compound, space group, method, small-sphere absorption in water over the 400–700 nm range [μm²/μm³], small-sphere absorption in water over the 700–1350 nm range [μm²/μm³]
SrCa5Au6, "Cmmm, #65", r²SCAN, 38, 5.8
La3CSb, "Pm-3m, #221", r2SCAN+rVV10, 14, 14
HfTiCAs, P-6m2, r²SCAN, 12, 7.4
Nb6VRh, "Pm-3, #200", r²SCAN, 10, 2.8
Mg2Ga2Al, "P4/mbm, #127", r²SCAN, 8.4, 4.8
MgInF6, Fm-3m, r²SCAN, 0.24, 6.7
TiRh3Ga2, "Cmmm, #65", r²SCAN, 9.1, 5.0
Sr5LaSe6, "C2/m, #12", r2SCAN+rVV10, 0.86, 8.3
Mg3Pt5, "Pbam, #55", r²SCAN, 16, 3.8
ScZr2Sb2, "P4/mbm, #127", r²SCAN, 15, 4.8
Sr2Ag3, "Immm, #71", r²SCAN, 40, 6.4
LaMg12, "I4/mmm, #139", r²SCAN, 11, 2.4
La5CoAu2, "Pbam, #55", r²SCAN, 20, 5.0
Nb6Ni16Si7 G phase, -, r²SCAN, 13, 4.4
Ba5Ge3F, I4/mcm, r²SCAN, 19, 2.9
Mg3Hf5, "Pmm2, #25", r²SCAN, 15, 4.2
Hf4NiIr3, I4/mmm, r²SCAN, 18, 6.2
Zn2GaAl4, R-3m, r²SCAN, 3.1, 0.95
La2Pd6Ga, P-3m1, r²SCAN, 14, 5.0
HfZrTiZn, "P4mm, #99", r²SCAN, 16, 3.9
ScZr4Se8, R-3m, r²SCAN, 16, 11
Bi4Pd6O19, I23, r²SCAN, 6.7, 2.5
Rh2ZnSi, "P4/mmm, #123", r²SCAN, 17, 6.4
ordered USe0.5S0.5, "R-3m, #166", r²SCAN, 28, 5.8
Dy4Ni2InGe4, "C2/m, #12", r²SCAN, 13, 4.9
Heusler Fe2VGa, -, r²SCAN, 10, 4.1
Mg3Pd4In4, "Immm, #71", r²SCAN, 19, 3.0
BaSn5, "Immm, #71", r²SCAN, 12, 3.2
Hf2TiNbO, "P4/mmm, #123", r²SCAN, 16, 4.4
YbGa2Se4, "Cccm, #66", r2SCAN+rVV10, 1.6, 1.8
Zr2Ni5Ir, "Pbam, #55", r²SCAN, 7.5, 2.1
PdCu2Au3In3, "P-62m, #189", r²SCAN, 18, 2.4